First-principles data

When Mn8Si (Fmm2, #42) is calculated with DFT-r2SCAN, the highest magnetic moment on any atom is 3.62 μB, the magnetization is 0.51 T and the absolute DOS spin polarization at E_F is 1 %.